Q: What does a mean-field microkinetic model on rev-vdW-DF2 (worse than guessing on published processes) give for a thermal ALD NiSi film deposited on the nickel/silicon-terminated (111) face of NiSi by pulsing Ni(Me-amd)2 first and SiH₃CH₃ second (doses: 10 Pa for 2 s then 100 Pa for 10 s, with 5 s purges, Me-amd: N,N'-dimethylacetamidinate) (remark: this model missed its lab check; growth from the precursor alone may be false; the precursor already loosens a ligand as it lands; the model has no sink for the precursor's carbon, so any that stays limits growth; by-products leave only because the model's crowding weakens their binding; unlimited, CVD-like growth from an endless supply of gas, off the film's composition, with solid C favoured)?
A: The net Ni gain per ALD cycle at a substrate temperature of 200 °C is 4.0 atoms/nm².

Q: What does a mean-field microkinetic model on rev-vdW-DF2 (worse than guessing on published processes) give for thermal ALD of nickel on Ni(111) from Ni(1-dimethylamino-2-propoxide)2 with HI then H₂ as co-reactants (doses: 10 Pa for 2 s then 100 Pa for 10 s then 100 Pa for 10 s, with 5 s purges, dmap: 1-dimethylamino-2-propoxide) (remark: this model missed its lab check; may miss an oxide, with no Hubbard U; the model has no sink for the precursor's carbon, so any that stays limits growth; no growth of Ni, with solid C favoured; that may be false, as this functional puts deposition too far uphill; not yet steady)?
A: The net Ni gain per ALD cycle at a substrate temperature of 100 °C is 0.023 atoms/nm².